DFT results

| compound | space group | system | theory | remark | result | experiment |
|---|---|---|---|---|---|---|
| Zr4Rh4SbAs3 | P-43m | -1.5% uniaxial strain along [001] | PET-OMAD-S (machine-learned potential) | - | energy relative to the unstrained cell 1.689 meV/atom; uniaxial stress, positive in tension -1.974 GPa | - |
| TaPt3 | Pm-3m, no. 221 | - | DFT (PBEsol) | - | density of states within about 0.2 eV of the Fermi level 1.254 states/eV per atom; mean Fermi velocity 2.575 10⁵ m/s | - |
| bcc elemental iron | Im-3m, no. 229 | under biaxial strain of +1% in the (110) plane | LDA (VWN) | - | magnetic moment 2.08 μB per atom | unstrained Fe (Im-3m): saturation moment per atom 2.216 μB (extrapolated to 0 K) |
| TiNb2AlC2 | P63/mmc, no. 194 | - | DFT (PBEsol) | - | volume 12.8 Å³ per atom | - |
| TaMoNiAl9 | R3, no. 146 | at 5 GPa | r2SCAN meta-GGA | - | change in volume -3.428 % | - |
| Zr4BN3 | Pm-3m, no. 221 | at 8 GPa | r2SCAN meta-GGA | - | lattice constant a 4.607 Å; density 7.096 g/cm³; mean distance to the nearest neighbour 2.303 Å; shortest distance from N to its first shell of neighbours 2.303 Å; longest distance from N to its first shell of neighbours 2.303 Å; change in volume -3.152 % | - |
| Sc3CoGa3Ge2 | P-62m, no. 189 | ε_[1-100] = -1.5%, uniaxial | HSE06 hybrid DFT | - | volume 16.5 Å³ per atom | - |
| RuFe2AlC | P4/mmm, no. 123 | ferromagnetic alignment | DFT-LDA | doubtful | volume 10.8 Å³ per atom | - |
| TaNb2Mo8 | C2/m, no. 12 | under biaxial strain of -1% in the (001) plane | DFT (PBEsol) | - | density of states within about 0.4 eV of the Fermi level 0.519 states/eV per atom; energy relative to the unstrained cell 3.546 meV/atom; mean in-plane stress, positive in tension -3.676 GPa | - |
| MnNi3Se2S2 | Cmm2, no. 35 | lattice fixed to that of CoNi3Se2S2 | PBEsol+DMFT | - | largest lasting moment of a d shell in the paramagnet 0.172 μB; largest instantaneous moment of a d shell 2.026 μB; mass enhancement of the quasiparticles 1.333 | - |
| C6H4ClNO | P21, no. 4 | under biaxial strain of -2% in the (100) plane | rVV10 | - | hole mass (harmonic mean over directions) 2.010 m_e; energy relative to the unstrained cell 0.593 meV/atom; mean in-plane stress, positive in tension -0.462 GPa | - |
| Sn2HfS6 | - | 2D slab, lattice fixed to that of Sn2PtS6 | MACE-MPA-0 (machine-learned potential) | without LO-TO splitting | highest zone-center phonon 316 cm⁻¹ | - |
| NaCl-type cadmium(II) telluride | - | +1.6% [001] uniaxial strain, lateral dimensions fixed | CHGNet 0.3.0 (machine-learned potential) | - | energy relative to the unstrained cell 1.199 meV/atom; uniaxial stress, positive in tension 0.661 GPa | - |
| Cd6S2Se3Te | Pm, no. 6 | - | r2SCAN meta-GGA | - | electron effective mass 0.11 electron masses | - |
| Sc5Ag4In | P4/mmm, no. 123 | - | vdW-DF3-opt1 | - | density of states within about 0.2 eV of the Fermi level 0.831 states/eV per atom | - |
| CsKNa2Te2 | Pmma | - | HSE06 hybrid DFT | doubtful: it includes the strain energy of another functional's geometry | energy relative to the P4mm order -1.759 meV/atom | - |
| Mg2Cd8S6TeSe3 | Pm | at 2 GPa | r2SCAN meta-GGA | - | lattice constant a 7.252 Å; lattice constant b 4.195 Å; lattice constant c 17.25 Å; density 4.808 g/cm³; mean distance to the nearest neighbour 2.532 Å; shortest distance from Se to its first shell of neighbours 2.508 Å | - |
| hexasodium disilicate | P2/c, no. 13 | - | r2SCAN meta-GGA | - | volume 12.9 Å³ per atom | - |
| C3H12AlN | R3m, no. 160 | lattice fixed to that of C3H12GaN | DFT-LDA | - | electron effective mass 1.37 electron masses | - |
| CaMg2Ru | Cmcm, no. 63 | - | SevenNet-l3i5 (machine-learned potential) | - | volume 22.6 Å³ per atom | - |
| calcio-olivine (C2S) | - | - | MACE-MPA-0 (machine-learned potential) | - | formation energy -3.23 eV per atom | formation enthalpy -2253 kJ/mol, or -3.336 eV/atom (γ, 298.15 K) |
| Mo2NbSnS8 | Amm2, no. 38 | ε_[001] = -1.6%, uniaxial | HSE12 | - | density of states within about 0.4 eV of the Fermi level 0.201 states/eV per atom | - |
| zirconium disilicide | P6422, no. 181 | - | r2SCAN meta-GGA | - | formation energy -0.49 eV per atom | ZrSi2 (C49, Cmcm): formation enthalpy -159 kJ/mol (298 K) |
| Ni5CoPd3Pt | Pmm2, no. 25 | - | DFT (PBEsol) | - | formation energy 0.01 eV per atom | - |